reaction of the HF₂⁻ anion with Sn(OH)₃–OSn(OH)₃ (model compound for SnO₂) that cleaves the Sn–O linkage in water, 1 further explicit water, etchant at 1 mol/L, a path on which the metal first binds the new group by ωB97M-V/SMD//B3LYP-D4 (remark: this method missed its lab check; includes the metal's uptake of water; the metal may hold too few waters; with so few waters the separated reactants lie too high, so the etchant seems too reactive; forms with a further bridge, which can be much lower, were left out) => Gibbs energy of the reactant complex relative to the separated reactants (25 °C) -23.2 kJ/mol, Gibbs energy of the first transition state relative to the separated reactants (Sn-F forms, 25 °C) -16.8 kJ/mol, Gibbs energy of the first intermediate relative to the separated reactants (with the bond whole and a new group other than water on the metal, 25 °C) -58.4 kJ/mol, Gibbs energy of the second transition state relative to the separated reactants (H transfer, 25 °C) -50.3 kJ/mol, Gibbs energy of the second intermediate relative to the separated reactants (with the bond whole and a new group other than water on the metal, 25 °C) -76.4 kJ/mol, Gibbs energy of the third transition state relative to the separated reactants (Sn-F forms and H transfer, 25 °C) -62.0 kJ/mol
aqueous-phase reaction of HF with SiH₂(OH)-SiH₂OH (Si cluster model) that breaks the Si-Si bond, 1 M etchant, 3 more waters treated explicitly, associative channel by ωB97M-V/SMD//B3LYP-D4 (remark: this method missed its lab check) => Gibbs energy of the reactant complex relative to the separated reactants (25 °C) 19.5 kJ/mol, Gibbs energy of the first transition state relative to the separated reactants (Si-F forms, 25 °C) 53.2 kJ/mol, Gibbs energy of the first intermediate relative to the separated reactants (adduct, 25 °C) 48.3 kJ/mol, Gibbs energy of the second transition state relative to the separated reactants (Si-Si breaks, 25 °C) 63.4 kJ/mol, Gibbs energy of the second intermediate relative to the separated reactants (with the bond broken and a new group on the center, 25 °C) 49.4 kJ/mol, Gibbs energy of the third transition state relative to the separated reactants (4 H transfers, 25 °C) 63.5 kJ/mol
water-induced Si–C bond rupture facilitated by aqueous NH₃ in the organosilicate low-k model compound Si(OH)₃-CH₃, 1 M etchant, 3 more waters treated explicitly, associative channel by DLPNO-CCSD(T)/CBS//B3LYP-D4 plus ωB97M-V/SMD solvation (remark: this method missed its lab check) => Gibbs energy of the reactant complex relative to the separated reactants (25 °C) 18.1 kJ/mol, Gibbs energy of the first transition state relative to the separated reactants (Si-O forms and H transfer, 25 °C) 75.7 kJ/mol, Gibbs energy of the intermediate relative to the separated reactants (adduct, 25 °C) 72.8 kJ/mol, Gibbs energy of the second transition state relative to the separated reactants (Si-C breaks and H transfer, 25 °C) 171.0 kJ/mol, Gibbs energy of the product complex relative to the separated reactants (25 °C) -68.0 kJ/mol
Si–O bond cleavage by HCl in the low-k organosilicate cluster model Si(OSiH₃)₂(CH₃)-OSiH₃ in aqueous solution, explicit solvation by 3 extra waters, 1 molar etchant in preassociated form, direct channel, not via an adduct by ωB97M-V/C-PCM//B3LYP-D4 (remark: this method missed its lab check) => Gibbs energy of the reactant complex relative to the separated reactants (25 °C) 35.7 kJ/mol, Gibbs energy of the transition state relative to the separated reactants (Si-Cl forms, Si-O breaks and 2 H transfers, 25 °C) 89.0 kJ/mol, Gibbs energy of the product complex relative to the separated reactants (25 °C) 68.8 kJ/mol